{"compound": "Si at the coincidence interface of Cu(111) with N-terminated WC-type TaN(0001)", "system": "most stable site, one solute atom per 0.66 nm², matched at 4:3 surface cells, rotated by 30°, TaN strained by -0.6% and -0.6%", "method": "r²SCAN", "remark": "an idealized interface, with no sites tried inside the TaN", "shortest Si-N distance from the solute [angstrom]": 1.75, "atoms-in-molecules (AIM) charge of the Si solute atom [e]": 0.92, "Voronoi atomic volume of segregated Si [Å3]": 10.1}